Computed values

Q: What does r2SCAN+U give for Sn₁₁Ni₁₀K₁₈O₄₀ (P1, No. 1)?
A: The heat of formation is -1.69 eV/atom.

Q: What does HSE06 give for Mo3Te2O15 (Cc)?
A: The calculated direct gap Eg^dir is 2.90 eV.

Task: estimate the r2SCAN result for Lu3TaO7 (P1).
Answer: atomic volume 12.5 A^3/atom

Q: What does r2SCAN give for SnV2CS2 (P-3m1)?
A: The heat of formation is -0.65 eV/atom.